First-principles data

a-HfO2 (6.7 OH/nm²), reaction Hf(NMe2)4 → HfC8H24N4(H)* (in which the surface's O-H bond parts, with what it took from the surface in brackets; Hf(NMe2)4 = tetrakis(dimethylamido)hafnium) at a full inhibitor layer of hexanethiol (bound by HexSH + OH* → C6H13S* + H2O; 4.2 per nm²), 1.19 nm² cell | r2SCAN+rVV10 (remark: one patch of a glass that a learned potential made) | Bader charge of the reacting O atom at the transition state: -1.35 e | Bader charge of the reacting H atom at the transition state: 0.58 e | Bader charge of the reacting N atom at the transition state: -1.21 e
clean (110) surface of molybdenum, surface Mo atom (bonded to 10 Mo, and to 2 Cl of the adsorbate; 0.2 Å above the adsorbate-free surface's top heavy atom) beside the adsorbed product of the step WCl4* → WCl3* + Cl* (earlier: WCl5 dissociates at its bond to Cl), coverage 0.89 per nm² | r2SCAN on r2SCAN+rVV10 geometries (remark: the product may have lower forms) | net Bader charge of the molybdenum atom in the ground state: 0.25 e | Mo Bader charge (core-hole state, incl. hole charge): -0.18 e
gaseous Fe(PF3)2⁺, quartet, cation of: bis(trifluorophosphine)iron | ωB97X-D3(BJ) | zero-point energy correction: 0.588 eV
the aqueous reaction HF + GeH4 → GeH3F + H2, undissociated molecules at 1 mol/L in pure water, no explicit solvent | PBE0-D3(BJ)/SMD//B3LYP-D4 (remark: checked against only a few measurements; the continuum hydrates HF too weakly) | Gibbs free energy of reaction at 25 °C: -22.2 kJ/mol
Rh(211) with adsorbed cyclo-CCCH2CHCHCCH2CH | rev-vdW-DF2 | net atoms-in-molecules (AIM) charge of the adsorbate: -0.63 e | work-function difference between the surface with and without the adsorbate, one adsorbate per 1.07 nm²: -0.69 eV | highest harmonic vibrational frequency of the adsorbate: 2973 cm-1
a-SiO2 (4.1 OH/nm²), reaction Ru(chd)(CO)3 → Ru(chd)(CO)2* + CO (Ru(chd)(CO)3 = tricarbonyl(1,3-cyclohexadiene)ruthenium) at a full inhibitor layer of bis(dimethylamino)dimethylsilane (bound by SiMe2(NMe2)2 + H* → SiC4H12N* + C2H7N; 2.1 per nm²), 1.45 nm² cell | r2SCAN+rVV10 (remark: one patch of a glass that a learned potential made; the slab has a lower form) | d(Ru–O) of the reacting pair at the TS: 2.90 Å | d(Ru–C) of the reacting pair at the TS: 3.07 Å
surface-bound CH2C(CH)CH on (10-11)-oriented hexagonal MoSi2 with silicon termination | rev-vdW-DF2 (remark: this method missed its lab check) | ΔE_form (ref. CH4(g) and H2(g)): 3.36 eV
a-Ta2O5 (4.7 OH/nm²), reaction Hacac → acac* + H* (by O-H scission; Hacac = acetylacetone (enol)), 1.27 nm² cell, gas at 10 Pa | transition-state theory on optB88-vdW//r2SCAN+rVV10 (remark: r2SCAN+rVV10 missed its lab check on sticking probabilities; one patch of a glass that a learned potential made; the product can fall back, so it assumes a further step that takes 1 s; the product is barely a minimum; the slab has a lower form; with estimated vibrations) | lg(r_net / s⁻¹) per site, competing pathways excluded, T = 150 °C: -2.2 | lg(r_net / s⁻¹) per site, competing pathways excluded, T = 250 °C: -3.5 | lg(r_net / s⁻¹) per site, competing pathways excluded, T = 350 °C: -5.3 | lg(r_net / s⁻¹) per site, competing pathways excluded, T = 450 °C: -6.7
gaseous AlBr3(NHMe2), name: tribromo(dimethylamine)aluminium | ωB97M-V//ωB97X-D3(BJ) (remark: not checked against measurements) | vertical ionisation energy (VIE): 9.96 eV | adiabatic ionisation energy: 9.33 eV | adiabatic electron affinity: 0.03 eV | vertical detachment energy of the anion: 1.76 eV
ZrO2:Lu (Pca2₁, 6.25% cation-site substitution, 1.56% of O sites vacant for charge balance), stress-free, one quasi-random Zr30Lu2O63 cell, single domain, axis 1 the long one and 3 along the polarization as counted from fluorite | DFT (r2SCAN) (remark: not checked against measurements) | elastic constant C44: 80 GPa | elastic constant C55: 74 GPa | elastic constant C66: 108 GPa
Si3H8(ads) → SiH3SiH2(ads) + SiH3(ads) on ZrSi2(021) (Si termination, axis order c < a < b) | optB88-vdW//rev-vdW-DF2 (remark: not checked against measurements; a pose with a barely broken bond is lower) | energy of reaction with all species adsorbed separately: -1.62 eV
amorphous indium zinc oxide (In:Zn = 1:1 in atomic ratio) with interstitial oxygen, at a site where it rests at charge 0 as a peroxide ion, with O bonded to Zn at 2.12 Å, In at 2.19 Å, and O bonded to In at 2.25 Å, In at 2.34 Å, In at 2.55 Å, Fermi level at the conduction band minimum, against ½O2 | DFT (r2SCAN) (remark: a learned potential made the glass; not checked against measurements, and a related check on crystals missed; a single hole may be bound too weakly; one site in one model; includes a lasting rearrangement of the glass) | E_f (q = -1): 0.55 eV
aqueous cleavage of the Si-O bond of SiF3-OSi(CH3)3 (a cluster model of a silylated oxide or low-k film) by acid hydrolysis with H3O⁺, 3 further explicit waters, etchant at 1 mol/L, associative path | LC-ωPBE-D3(BJ)/SMD//B3LYP-D4 (remark: this method missed its lab check) | Gibbs free energy of the reactant complex relative to the separated reactants at 25 °C: 40.9 kJ/mol | free energy of intermediate 1 (adduct) at 25 °C with respect to the separated reactants: 56.0 kJ/mol | free energy of the hydrogen-transfer transition state TS2 with respect to the isolated reactants at 25 °C: 73.8 kJ/mol | Gibbs free energy change from the separated reactants to the second intermediate, an adduct, at 25 °C: 66.3 kJ/mol | Gibbs free energy change at 25 °C from the isolated reactants to the third transition state (transfer of hydrogen): 66.3 kJ/mol | ΔG of the product complex vs. separated reactants (25 °C): 59.4 kJ/mol
monoclinic indium gallium zinc oxide (P2/m), substitutional vanadium impurity at the gallium site, with its cations ordered, net spin 0 μB at charge +2 and 1 μB at charge +1 | DD-r2SCAN + one-dimensional multiphonon theory with HSE06 coupling (remark: depends on where the coupling is taken; such values missed their lab check badly, and real capture can be far faster) | hole capture cross-section σ_p at 300 K via direct multiphonon emission, defect charge q = +1 before capture: 6.5e-22 cm²
cubic copper (Fm-3m), one boron atom captured by a single vacancy, vacancies in equilibrium, under 1 bar each of B2H6 and H2, if no compound forms | PBEsol on rescaled r2SCAN geometries (remark: not checked against measurements; beyond the dilute limit, so only a formal value) | log10 of the boron solubility (atoms per host atom) at 800 °C: -0.1
amorphous Si3N4 with 4.3 NH2 and 4.3 NH per nm², reaction NH2* + CF3C2H4SH → C3H4F3S* + NH3, 1.16 nm² cell, gas at 10 Pa | transition-state theory on rev-vdW-DF2//r2SCAN+rVV10 (remark: this method missed its lab check on sticking probabilities; its edge-sharing tetrahedra may be unusually reactive; one patch of a glass that a learned potential made; the slab has a lower form) | lg(r_net / s⁻¹) per site, competing pathways excluded, T = 150 °C: -5.1 | lg(r_net / s⁻¹) per site, competing pathways excluded, T = 250 °C: -4.5 | lg(r_net / s⁻¹) per site, competing pathways excluded, T = 350 °C: -4.0 | lg(r_net / s⁻¹) per site, competing pathways excluded, T = 450 °C: -3.7
amorphous multicomponent oxide with In, Ga and Zn cations in a mole ratio of 3:2:1, O atom (bonded to 2 In, 1 Ga and 1 Zn; 3.74 Å from the defect) at interstitial H (charge -1; as a hydroxyl; nearest metals Zn at 2.3 Å, In at 2.5 Å, Ga at 2.6 Å, In at 2.8 Å and In at 3.4 Å) | DFT (r2SCAN) (remark: such values missed their lab check; a learned potential made the glass; it may ionize in a larger cell; metals trap two of the electrons, and in HSE06 such forms are almost never as stable as charge +1) | ¹⁷O quadrupole coupling C_Q (eQV_zz/h): -3.56 MHz | electric field gradient asymmetry parameter: 0.83
OH/4H-SiC(0001) (one adsorbate on each top Si) after OH → F substitution at 12.2 nm⁻², 0.98 nm² cell | r2SCAN+rVV10 (remark: a rebuilt layer, which a real surface needn't reach; on the hexagonally stacked one of this polytype's two terraces; the starting surface has a lower form; this method missed its lab check on level shifts) | ΔE_vac vs. the unmodified surface (referenced to the potential deep in the slab): 2.57 eV
amorphous gallium zinc oxide with an atomic Ga:Zn ratio of 2:1, O atom (neighbours Ga at 1.86 Å (which has 4 O), Zn at 1.97 Å (4 O), Zn at 2.09 Å (5 O); H at 2.10 Å; 2.09 Å from the defect) at an O vacancy holding two H (charge +1; as two H on metals; the missing O was bonded to 2 Ga and 2 Zn; nearest metals Ga at 2.2 Å, Zn at 2.4 Å, Ga at 2.4 Å, Zn at 2.6 Å and Ga at 3.6 Å) | LAK on r2SCAN geometries (remark: a learned potential made the glass; this form is never the stable one in HSE06) | s contribution to the local spin moment in the PAW sphere: 0.007 electrons | atomic p spin population (PAW sphere): 0.162 electrons
reaction Ru(C2H5)Cp(CO)2* + O* → Ru(C2H5)Cp(CO)* + CO2* on Ru(0001) precovered with 7.5 O per nm², 1.59 nm² cell | optB88-vdW//rev-vdW-DF2 (remark: the same calculation in rev-vdW-DF2 missed its lab check on clean surfaces' barriers; the clean surface's value is doubtful; the barrier may be too low, as DFT didn't follow the whole path; the clean surface's cell may differ in width) | transition-state energy relative to that on the clean surface, both referenced to the gas phase: 1.70 eV
the reaction Al(N(CH3)2)(CH3)2* → Al(N(CH3)2)(CH3)* + CH3* on Al-terminated γ-TiAl(110) | rev-vdW-DF2 (remark: this method puts whole depositions too far uphill) | energy of reaction with all species adsorbed separately: -0.06 eV
isolated neutral Co–Zr atom pair, lowest electronic state found | scalar-relativistic r2SCAN | highest occupied molecular orbital energy at a separation of 1.2 Å: -3.21 eV | highest occupied molecular orbital energy at a separation of 1.3 Å: -3.15 eV | highest occupied molecular orbital energy at a separation of 1.4 Å: -3.18 eV | highest occupied molecular orbital energy at a separation of 1.5 Å: -3.18 eV | highest occupied molecular orbital energy at a separation of 1.6 Å: -3.20 eV | highest occupied molecular orbital energy at a separation of 1.8 Å: -3.29 eV
gaseous OtBu, name: tert-butoxyl radical | binary-encounter-Bethe (BEB) theory on Hartree-Fock orbitals with an ωB97M-V threshold | maximum total electron-impact ionization cross section: 11.4 Å²
CuH + H channel of gas-phase CuH2 dissociation | B2GP-PLYP-D3(BJ)//ωB97X-D3(BJ) (remark: not checked against measurements; the double hybrid and the other functionals disagree) | 0 K bond dissociation energy: 0.59 eV